DFT results

[PBE0] monoclinic HfO₂, complex formed by substitutional Ti on the Hf site and a F interstitial defect (remark: the host may rearrange around Ti_Hf–F_i(0); Ti_Hf–F_i can rearrange into a lower defect; the host may rearrange around F_i(0); F_i can rearrange into a lower defect): binding energy Eb for Ti_{Hf}⁰ + Fᵢ⁰ ⇌ (Ti_{Hf}-Fᵢ)⁰ (positive means attraction) = 0.23 eV